Si3B2N6 (I-43m); DD-r²SCANH; theoretical bandgap energy 6.38 eV
Ca12Si3O16(OH)4 (P4/n); DFT (PBEsol); density 3.15 g/cc
PdHf15O32 (C2); DFT (r2SCAN); bulk modulus 188 GPa
Cu7HgTeI7 (R3m), interstitial H atom; r²SCAN, against HSE06's band edges; formation energy of interstitial H⁺ with the Fermi level at the valence band maximum 1.10 eV
BaAgC4 (P6/mmm); r²SCAN+rVV10; shear modulus G 53 GPa; modulus of elasticity 132 GPa
Cu(N2)(AsF6) (Pnma), no spin; r²SCAN+rVV10; ΔEf -1.68 eV/atom
ErPt5Ga2 (I4/mmm); DFT (r2SCAN); shear modulus G 68 GPa; modulus of elasticity 183 GPa
Co3Be2Al (P-3m1); DFT (r2SCAN); mean atomic volume 9.5 Å³/atom
TaMoC (P4/nmm); DFT (r2SCAN); bulk modulus 292 GPa
Sr2PtO4 (Pbca); evGW0; theoretical bandgap energy 2.33 eV
Pt3Bi5Se(0001) (P31m); r²SCAN+D4; E_surf 0.33 J m-2
ordered Na0.4Li0.6FeO2 (R-3m); r²SCAN+U+rVV10; theoretical bandgap energy 1.84 eV
Ti8Ta17W7(311) (Fm-3m); DFT (r2SCAN); E_surf 2.78 J m-2
Zr35TiNi11BiN12 (Pmm2); DFT (r2SCAN); mean atomic volume 16.3 Å³/atom
Be4ZrN4 (C2/c); QSGW with the vertex; Eg (QSGW with vertex corrections) 4.40 eV; vertex-corrected QSGW direct band gap 4.40 eV
LiTlIn2Se4 (R-3m); r²SCAN+rVV10; shear modulus G 28 GPa; modulus of elasticity 70 GPa